compound	case	theory	mixing enthalpy ΔH_mix with respect to InSb3Se4Te2 and InSb3Se4S2 in the same 2D structure [meV/atom]
InSb3Se4TeS	sheet	DFT-PBEsol	23.18